DFT-PBEsol run on B2 AgBr finished: total energy with respect to the NaCl-type structure = 180.7 meV/atom
DFT-r2SCAN run on BaS [F-43m] finished: total energy with respect to the NaCl-type structure = 295.0 meV/atom
r2SCAN+rVV10 run on orthorhombic GeTe finished: total energy with respect to the NaCl-type structure = -7.55 meV/atom
RPBE run on α-GeS (remark: doubtful: it includes the strain energy of another functional's geometry) finished: total energy with respect to the NaCl-type structure = -44.81 meV/atom
rSCAN run on wurtzite MgO finished: total energy with respect to the NaCl-type structure = 115.5 meV/atom
RPBE run on ZrC [P-6m2] finished: total energy with respect to the NaCl-type structure = 729.8 meV/atom
DFT-PBE run on zinc-blende MgSe [F-43m] finished: total energy with respect to the NaCl-type structure = -14.56 meV/atom
vdW-DF-cx run on orthorhombic GeSe finished: total energy with respect to the NaCl-type structure = 6.83 meV/atom
DFT-PBE run on TaC [F-43m] (remark: doubtful: it includes the strain energy of another functional's geometry) finished: total energy with respect to the NaCl-type structure = 516.0 meV/atom
TPSS run on wurtzite LiBr (remark: doubtful: it includes the strain energy of another functional's geometry) finished: total energy with respect to the NaCl-type structure = -3.44 meV/atom
PBE+D3(BJ) run on AgCl [P63mc] (remark: doubtful: it includes the strain energy of another functional's geometry) finished: total energy with respect to the NaCl-type structure = 52.57 meV/atom
PET-OMat-S (machine-learned potential) run on ZrN [P63/mmc], started as P63/mmc finished: total energy with respect to the NaCl-type structure = 46.39 meV/atom
SCAN run on NbC [P-6m2] (remark: doubtful: it includes the strain energy of another functional's geometry) finished: total energy with respect to the NaCl-type structure = 450.6 meV/atom
DFT-r2SCAN run on NaCl [P63/mmc] (remark: doubtful: it includes the strain energy of another functional's geometry) finished: total energy with respect to the NaCl-type structure = 66.11 meV/atom
PET-OMAD-S (machine-learned potential) run on LuS [P63/mmc] finished: total energy with respect to the NaCl-type structure = -16.79 meV/atom